[HISS] Al on Si's site with added H near the interface of nitrided SiO2 on 4H-SiC(11-20), interface 1, 2.1 Å inside the 4H-SiC (remark: one site in one model; one charge is only metastable; its depth differs with its charge; the same calculation in HSE06 missed its lab check): transition level above valence band of 4H-SiC (0/-2) = 3.98 eV
[r²SCAN] Cu diffusion along the Σ7 (21-30)[0001] symmetric tilt grain boundary in hcp Ru (remark: this method missed its lab check): energy of the substitutional Cu above the most stable state of Cu there = 0.00 eV, energy of the pair of substitutional Cu and a vacancy on Ru sites above the most stable state of Cu there = 0.73 eV, energy of the Cu interstitial or interstitialcy above the most stable state of Cu there = 0.87 eV